Within DFT-HSE06, Al incorporated on the Si sublattice next to Al incorporated on the Si sublattice in quartz (SiO$_{2}$) (space group P3$_{2}$21) (charge -1, spin 1/2, about C1 symmetry, nucleus: Si with 4 O at 1.58 to 1.62 Å, 3.92 Å from the atom with the most spin) is found to have a spin density integrated over the atom's Voronoi cell of 0.001 electrons and a d-projected spin magnetization within the atom's PAW sphere of 0.001 electrons.
Mg incorporated on the Si sublattice in β-Si$_{3}$N$_{4}$ (space group P6$_{3}$/m) (charge 0, spin 1, about Cs symmetry, nucleus: Si with 4 N at 1.65 to 1.77 Å, 3.56 Å from the atom with the most spin, mean of 2 alike) was studied in r2SCAN on HSE06 geometries, where its spin density integrated over the atom's Voronoi cell equals 0.001 electrons.